First-principles data

compound & symmetry & system & method & result \\
\hline
CaCu4In8 & C2/m & - & r2SCAN & a-axis length 11.15 angstrom; unit-cell edge length b 9.576 angstrom; cell length c 5.685 angstrom \\
Ti6Ir7Al16 & Fm-3m & Fe_Ir (site 2 of 2), 1 out of 7 & r2SCAN & a-axis length 12.05 angstrom; mean dopant–neighbour distance over the 8 closest atoms 2.532 angstrom; relative change in volume per atom -0.836 % \\